DFT results

MgZrBi (space group P4/nmm)
functional: DFT (r2SCAN)
TCR at 300 K: 0.36 % per K
electrical resistivity at 77 K: 2.8 μΩ-cm
8 nm wire resistivity at 300 K along the best of three axes: 36 μΩ-cm
current-weighted electron mean free path at 300 K: 20 nm
Drude scattering time τ at 300 K: 33 fs
electronic part of the thermal conductivity at 300 K derived from the electrical resistivity via the W–F law: 41 W m-1 K-1

K$_{3}$Ca$_{2}$UO$_{6}$ (space group C2/m), 300 K
functional: r2SCAN+U
phonon thermal conductivity along the a axis: 4.9 W m-1 K-1
b-axis lattice thermal conductivity: 4.4 W m-1 K-1
κ$_{L}$ along c: 3.9 W m-1 K-1